When the (100) face of LaPt3Sb (space group I4mm, No. 107) (6.2 Å slab) is calculated with DFT (PBEsol), the surface energy σ is 1.18 J/m2.
We ran rVV10 on ZrMo2VS8 (space group Imm2, No. 44) and found that its DOS near E_F (about ±0.4 eV) is 0.255 states/eV per atom, its spin polarisation in the vicinity of the Fermi level is 45.08 % and its largest atomic spin magnetic moment is 0.880 Bohr magnetons.
When the (100) face of In3Al2As4Sb (space group Imm2, No. 44) (8.5 Å slab) is calculated with hybrid DFT (HSE06), the calculated E_g is 1.53 eV.
When the (11-20) face of Zn2STe (space group R3m, No. 160) (8.1 Å slab) is calculated with SCAN, the calculated E_g is 2.23 eV. Experimentally, bulk ZnS0.5Te0.5 (alloy) has a band gap of 2.36 eV.
When a neutral O vacancy in NaNiO6I (space group P312) (27-atom cell, from the pure elements) is calculated with DFT (r2SCAN), the E_form is 1.99 eV.
When Pt2Si (space group I4/mmm, No. 139) is calculated with SOGGA11 (remark: doubtful), the DOS near E_F (about ±0.4 eV) is 0.270 states/eV per atom.
We ran HSE12 on K2OsBr6 (space group C2/m, No. 12) and found that its largest atomic spin magnetic moment is 1.522 Bohr magnetons.
When Pb2RuBiO6 (space group P21/c, No. 14) is calculated with DFT (PBEsol) (remark: not the ground state), the V/N is 14.2 Å3/atom.
We ran PBEsol+D3(BJ) on a neutral N vacancy defect (next to 1 Al, 2 Ga and 1 In) in InGa3Al2N6 (space group P2, No. 3) (24-atom simulation cell) (remark: doubtful: the moment doesn't fit the electron count, so bands are partly filled on this k-mesh) and found that its total spin moment per cell is 0.778 Bohr magnetons and its largest atomic spin magnetic moment is 0.086 Bohr magnetons.
We ran hybrid DFT (HSE06) on Hf3Ru2Ir (space group P4/mmm) and found that its calculated E_g is 0.00 eV.
When NaBH3 (space group P-1) is calculated with DFT (PBEsol) (remark: without LO-TO splitting), the top zone-centre optical mode is 2250 1/cm.
We ran SG4 on In at the Ge position in Cu2ZnGeS2Te2 (space group Fmm2, No. 42) (1-in-4 replacement) and found that its DOS near E_F (about ±0.4 eV) is 0.195 states/eV per atom.